{"formula": "bare buckled-dimer Si(100)-p(2×2) surface", "case": "band of the symmetric C-H stretch of CH2 bonded to C and N (the higher in wavenumber of 2 such; one mode per cell) at the reacting site after the step Hf(NEtMe)4 → Hf(NEtMe)3* + NEtMe*, computational cell 1.2 nm² in area", "xc": "r²SCAN+rVV10", "remark": "the product may have lower forms", "harmonic frequency [cm⁻¹]": 2971, "ν_anh (Morse estimate) [cm⁻¹]": 2833, "harmonic frequency with H replaced by D [cm⁻¹]": 2163}
{"formula": "α-cristobalite SiO2(101) with 4.9 single silanols per nm²", "case": "band of the bend of OH bonded to Hf and Si (mixed with the bend of OH bonded to Si; motion of the slab's own bonds; the higher in wavenumber of 2 such; 2 modes per cell) at the reacting site before the step Hf-O-H* + SiCl4 → Hf-O-SiCl3* + HCl (earlier: HfCl4 binds at O-H and loses Cl as HCl, then H2O replaces the grafted group's Cl with OH, releasing HCl (three times)), 1.6 nm² cell", "xc": "rev-vdW-DF2", "remark": "such values missed their lab check in r2SCAN+rVV10", "intensity-weighted mean harmonic frequency [cm⁻¹]": 980}